When LaAlF₆ in Fm-3m is calculated with DD-RSH-CAM, the calculated band gap is 14.11 eV.

We ran PBE0-1/3 on Ba2HfZrF12 in C222 and found that its calculated band gap is 10.66 eV.